Simulation summary

* amorphous In-Ga-Zn oxide (In:Ga:Zn = 1:3:6), O atom (neighbours Ga at 1.85 Å (which has 3 O), Zn at 1.99 Å (4 O), In at 2.17 Å (5 O); 2.41 Å from the defect) at an O vacancy (charge 0; the missing O was bonded to 1 In, 2 Ga and 1 Zn; nearest metals Ga at 1.7 Å, Ga at 1.7 Å, Zn at 1.8 Å, In at 2.7 Å and Ga at 3.2 Å): LAK with a full core hole on r²SCAN geometries (remark: such values missed their lab check; a learned potential made the glass) shift of the onset of the O K-edge absorption (relative to the same atom without the defect) -0.27 eV, shift of the centroid of the O K-edge absorption (relative to the same atom without the defect) -0.13 eV
* amorphous oxide with a metal composition of In:Ga:Zn = 3:1:1, O atom (neighbours Zn at 1.95 Å (which has 4 O), Zn at 1.96 Å (4 O), Zn at 2.05 Å (4 O), In at 2.23 Å (6 O); 2.9 Å from the defect) at an O vacancy (charge +2; the missing O was bonded to 2 In and 2 Zn; nearest metals In at 2.0 Å, Zn at 2.3 Å, Zn at 2.3 Å, In at 3.0 Å and Zn at 3.4 Å): LAK with a full core hole on r²SCAN geometries (remark: such values missed their lab check; a learned potential made the glass; includes a lasting rearrangement of the glass) shift of the onset of the O K-edge absorption (relative to the same atom without the defect) 0.24 eV, shift of the centroid of the O K-edge absorption (relative to the same atom without the defect) 0.12 eV
* amorphous oxide with a metal composition of In:Ga:Zn = 5:1:6, O atom (neighbours Zn at 2.00 Å (which has 4 O), In at 2.10 Å (5 O), In at 2.11 Å (6 O), Zn at 2.13 Å (4 O); 2.59 Å from the defect) at an O vacancy (charge 0; the missing O was bonded to 2 In and 2 Zn; nearest metals In at 1.4 Å, Zn at 2.2 Å, Zn at 2.6 Å, Zn at 2.6 Å and In at 2.7 Å): r²SCAN with half a core hole (remark: such values missed their lab check; a learned potential made the glass) shift of the onset of the O K-edge absorption (relative to the same atom without the defect) -0.39 eV, shift of the centroid of the O K-edge absorption (relative to the same atom without the defect) -0.19 eV
* InGaZnO$_4$ in a low-density amorphous state at 4.75 g/cm³, O atom (neighbours Ga at 1.83 Å (which has 4 O), Zn at 1.98 Å (4 O), In at 2.18 Å (3 O); 3.72 Å from the defect) at an O vacancy (charge 0; the missing O was bonded to 3 In; nearest metals In at 1.9 Å, In at 2.0 Å, In at 3.0 Å, Zn at 3.3 Å and In at 3.6 Å): r²SCAN with a full core hole (remark: such values missed their lab check; a learned potential made the glass) shift of the onset of the O K-edge absorption (relative to the same atom without the defect) -0.16 eV, shift of the centroid of the O K-edge absorption (relative to the same atom without the defect) -0.10 eV
* amorphous In-Ga-Zn oxide (In:Ga:Zn = 1:1:4), O atom (of a hydroxyl; neighbours Zn at 2.04 Å (which has 5 O), Zn at 2.05 Å (4 O), In at 2.14 Å (5 O); H at 0.991 Å; 0.99 Å from the defect) at interstitial H (charge +1; as a hydroxyl; nearest metals In at 2.5 Å, Zn at 2.5 Å, Zn at 2.5 Å, Zn at 2.7 Å and In at 2.8 Å): r²SCAN with half a core hole (remark: such values missed their lab check; a learned potential made the glass; includes a lasting rearrangement of the glass) shift of the onset of the O K-edge absorption (relative to the same atom without the defect) 2.01 eV, shift of the centroid of the O K-edge absorption (relative to the same atom without the defect) 1.38 eV
* amorphous In-Ga-Zn oxide (In:Ga:Zn = 1:3:2), O atom (neighbours Ga at 1.89 Å (which has 4 O), Zn at 1.97 Å (4 O), Ga at 2.01 Å (5 O), In at 2.23 Å (5 O); 3.13 Å from the defect) at an O vacancy (charge +2; the missing O was bonded to 2 In and 1 Zn; nearest metals In at 2.2 Å, In at 2.5 Å, Zn at 2.7 Å, Ga at 3.4 Å and Ga at 3.5 Å): r²SCAN with half a core hole (remark: such values missed their lab check; a learned potential made the glass; includes a lasting rearrangement of the glass) shift of the onset of the O K-edge absorption (relative to the same atom without the defect) -0.46 eV, shift of the centroid of the O K-edge absorption (relative to the same atom without the defect) -0.42 eV
* amorphous In-Zn-O with In:Zn = 1:3, O atom (of a hydroxyl; neighbours Zn at 2.04 Å (which has 5 O), Zn at 2.10 Å (4 O), In at 2.32 Å (6 O); H at 0.970 Å; 0.97 Å from the defect) at interstitial H (charge +1; as a hydroxyl; nearest metals Zn at 2.4 Å, Zn at 2.4 Å, Zn at 2.4 Å, In at 2.5 Å and In at 2.7 Å): r²SCAN with a full core hole (remark: such values missed their lab check; a learned potential made the glass) shift of the onset of the O K-edge absorption (relative to the same atom without the defect) 1.88 eV, shift of the centroid of the O K-edge absorption (relative to the same atom without the defect) 0.67 eV
* Ga$_2$O$_3$ with an amorphous structure, O atom (of a hydroxyl; neighbours Ga at 1.84 Å (which has 4 O), Ga at 1.87 Å (5 O); H at 1.006 Å; 1.01 Å from the defect) at interstitial H (charge +1; as a hydroxyl; nearest metals Ga at 2.3 Å, Ga at 2.4 Å, Ga at 2.4 Å, Ga at 2.8 Å and Ga at 3.0 Å): r²SCAN with a full core hole (remark: such values missed their lab check; a learned potential made the glass) shift of the onset of the O K-edge absorption (relative to the same atom without the defect) 2.36 eV, shift of the centroid of the O K-edge absorption (relative to the same atom without the defect) 1.26 eV
* amorphous In-Ga-Zn oxide (In:Ga:Zn = 4:1:1), O atom (neighbours In at 2.06 Å (which has 4 O), Ga at 2.14 Å (5 O), In at 2.19 Å (5 O), Zn at 2.28 Å (5 O); 2.59 Å from the defect) at an O vacancy (charge +2; the missing O was bonded to 3 In and 1 Ga; nearest metals In at 2.2 Å, In at 2.4 Å, Ga at 2.6 Å, In at 2.8 Å and In at 3.8 Å): r²SCAN with a full core hole (remark: such values missed their lab check; a learned potential made the glass) shift of the onset of the O K-edge absorption (relative to the same atom without the defect) -1.38 eV, shift of the centroid of the O K-edge absorption (relative to the same atom without the defect) -0.33 eV
* amorphous oxide with a metal composition of In:Ga:Zn = 10:1:1, O atom (neighbours Ga at 1.87 Å (which has 4 O), In at 2.11 Å (4 O), In at 2.15 Å (5 O); 2.5 Å from the defect) at an O vacancy (charge 0; the missing O was bonded to 3 In; nearest metals In at 1.8 Å, In at 2.3 Å, In at 2.3 Å, In at 3.1 Å and In at 3.6 Å): r²SCAN with half a core hole (remark: such values missed their lab check; a learned potential made the glass; it may ionize in a larger cell) shift of the onset of the O K-edge absorption (relative to the same atom without the defect) -0.75 eV, shift of the centroid of the O K-edge absorption (relative to the same atom without the defect) -0.20 eV
* amorphous In-Ga-Zn oxide (In:Ga:Zn = 1:2:1), O atom (neighbours Ga at 1.84 Å (which has 4 O), Ga at 1.86 Å (4 O), Zn at 1.89 Å (4 O); 2.48 Å from the defect) at an O vacancy (charge +2; the missing O was bonded to 3 Ga; nearest metals Ga at 2.5 Å, Ga at 2.7 Å, Ga at 3.3 Å, Zn at 3.3 Å and Zn at 3.4 Å): r²SCAN with half a core hole (remark: such values missed their lab check; a learned potential made the glass; includes a lasting rearrangement of the glass) shift of the onset of the O K-edge absorption (relative to the same atom without the defect) 0.18 eV, shift of the centroid of the O K-edge absorption (relative to the same atom without the defect) -0.21 eV
* amorphous oxide with a metal composition of In:Ga:Zn = 2:1:2, O atom (neighbours Zn at 1.93 Å (which has 4 O), In at 2.09 Å (5 O), In at 2.14 Å (6 O); 2.01 Å from the defect) at an O vacancy (charge +2; the missing O was bonded to 2 In and 2 Zn; nearest metals Zn at 1.8 Å, In at 2.3 Å, Zn at 2.9 Å, In at 2.9 Å and Zn at 3.2 Å): r²SCAN with a full core hole (remark: such values missed their lab check; a learned potential made the glass) shift of the onset of the O K-edge absorption (relative to the same atom without the defect) 0.06 eV, shift of the centroid of the O K-edge absorption (relative to the same atom without the defect) -0.14 eV
* amorphous In-Ga-Zn oxide (In:Ga:Zn = 3:1:2), O atom (neighbours Ga at 1.87 Å (which has 4 O), In at 2.17 Å (5 O), In at 2.21 Å (6 O); 2.96 Å from the defect) at an O vacancy (charge 0; the missing O was bonded to 1 In, 1 Ga and 2 Zn; nearest metals Ga at 1.7 Å, Zn at 1.8 Å, Zn at 1.9 Å, In at 2.6 Å and Ga at 3.3 Å): r²SCAN with half a core hole (remark: such values missed their lab check; a learned potential made the glass) shift of the onset of the O K-edge absorption (relative to the same atom without the defect) -0.28 eV, shift of the centroid of the O K-edge absorption (relative to the same atom without the defect) -0.38 eV
* amorphous oxide with a metal composition of In:Ga:Zn = 5:1:3, O atom (neighbours Zn at 2.01 Å (which has 4 O), In at 2.11 Å (5 O), In at 2.17 Å (7 O), In at 2.30 Å (6 O); 2.51 Å from the defect) at an O vacancy (charge +2; the missing O was bonded to 2 In and 1 Zn; nearest metals Zn at 2.0 Å, In at 2.4 Å, In at 2.5 Å, In at 3.4 Å and In at 3.5 Å): LAK with a full core hole on r²SCAN geometries (remark: such values missed their lab check; a learned potential made the glass) shift of the onset of the O K-edge absorption (relative to the same atom without the defect) 0.00 eV, shift of the centroid of the O K-edge absorption (relative to the same atom without the defect) -0.13 eV
* amorphous In-Zn-O with In:Zn = 1:1, O atom (of a hydroxyl; neighbours In at 2.15 Å (which has 6 O), In at 2.16 Å (5 O), In at 2.64 Å (6 O); H at 0.970 Å; 0.97 Å from the defect) at interstitial H (charge +1; as a hydroxyl; nearest metals In at 2.5 Å, In at 2.6 Å, In at 2.9 Å, In at 3.2 Å and Zn at 3.2 Å): r²SCAN with a full core hole (remark: such values missed their lab check; a learned potential made the glass; includes a lasting rearrangement of the glass) shift of the onset of the O K-edge absorption (relative to the same atom without the defect) 2.18 eV, shift of the centroid of the O K-edge absorption (relative to the same atom without the defect) 0.93 eV
* amorphous oxide with a metal composition of In:Ga:Zn = 4:2:3, O atom (neighbours Zn at 2.00 Å (which has 4 O), In at 2.09 Å (5 O), In at 2.20 Å (5 O), In at 2.45 Å (6 O); 2.23 Å from the defect) at an O vacancy (charge +2; the missing O was bonded to 2 In, 1 Ga and 1 Zn; nearest metals Zn at 2.0 Å, In at 2.3 Å, In at 2.4 Å, Ga at 2.5 Å and Ga at 2.7 Å): LAK with a full core hole on r²SCAN geometries (remark: such values missed their lab check; a learned potential made the glass) shift of the onset of the O K-edge absorption (relative to the same atom without the defect) 0.02 eV, shift of the centroid of the O K-edge absorption (relative to the same atom without the defect) -0.21 eV
* amorphous In-Ga-O with In:Ga = 1:1, O atom (neighbours Ga at 1.83 Å (which has 4 O), In at 2.05 Å (5 O), In at 2.19 Å (6 O); 2.9 Å from the defect) at an O vacancy (charge 0; the missing O was bonded to 3 In; nearest metals In at 1.7 Å, In at 1.9 Å, In at 2.6 Å, Ga at 3.4 Å and Ga at 3.5 Å): r²SCAN with half a core hole (remark: such values missed their lab check; a learned potential made the glass) shift of the onset of the O K-edge absorption (relative to the same atom without the defect) -0.63 eV, shift of the centroid of the O K-edge absorption (relative to the same atom without the defect) -0.14 eV
* amorphous In-Ga-Zn oxide (In:Ga:Zn = 2:1:1), O atom (of a hydroxyl; neighbours Zn at 1.97 Å (which has 4 O), Zn at 2.02 Å (4 O), In at 2.24 Å (6 O); H at 1.006 Å; 1.01 Å from the defect) at interstitial H (charge +1; as a hydroxyl; nearest metals Zn at 2.2 Å, Ga at 2.4 Å, Zn at 2.4 Å, In at 2.6 Å and In at 2.8 Å): r²SCAN with a full core hole (remark: such values missed their lab check; a learned potential made the glass) shift of the onset of the O K-edge absorption (relative to the same atom without the defect) 2.13 eV, shift of the centroid of the O K-edge absorption (relative to the same atom without the defect) 1.09 eV
* amorphous oxide with a metal composition of In:Ga:Zn = 2:2:1, O atom (of a hydroxyl; neighbours Zn at 1.99 Å (which has 4 O), In at 2.17 Å (5 O), In at 2.59 Å (6 O); H at 1.010 Å; 1.01 Å from the defect) at interstitial H (charge +1; as a hydroxyl; nearest metals Zn at 2.4 Å, In at 2.6 Å, In at 2.7 Å, Zn at 2.8 Å and Ga at 2.9 Å): r²SCAN with a full core hole (remark: such values missed their lab check; a learned potential made the glass) shift of the onset of the O K-edge absorption (relative to the same atom without the defect) 1.59 eV, shift of the centroid of the O K-edge absorption (relative to the same atom without the defect) 0.88 eV
* amorphous In-Ga-O with In:Ga = 3:1, O atom (neighbours Ga at 1.83 Å (which has 4 O), Ga at 1.87 Å (4 O), In at 2.27 Å (6 O); 2.13 Å from the defect) at an O vacancy (charge +2; the missing O was bonded to 1 In and 2 Ga; nearest metals Ga at 2.0 Å, Ga at 2.1 Å, In at 2.2 Å, Ga at 3.2 Å and In at 3.2 Å): LAK with a full core hole on r²SCAN geometries (remark: such values missed their lab check; a learned potential made the glass) shift of the onset of the O K-edge absorption (relative to the same atom without the defect) 0.10 eV, shift of the centroid of the O K-edge absorption (relative to the same atom without the defect) 0.06 eV
* In$_2$O$_3$ with an amorphous structure, O atom (neighbours In at 2.08 Å (which has 5 O), In at 2.13 Å (5 O), In at 2.38 Å (6 O), In at 2.64 Å (6 O); 3.89 Å from the defect) at an O vacancy (charge 0; the missing O was bonded to 4 In; nearest metals In at 1.8 Å, In at 2.2 Å, In at 2.9 Å, In at 3.0 Å and In at 3.1 Å): LAK with a full core hole on r²SCAN geometries (remark: such values missed their lab check; a learned potential made the glass; it may ionize in a larger cell; includes a lasting rearrangement of the glass) shift of the onset of the O K-edge absorption (relative to the same atom without the defect) 0.22 eV, shift of the centroid of the O K-edge absorption (relative to the same atom without the defect) 0.07 eV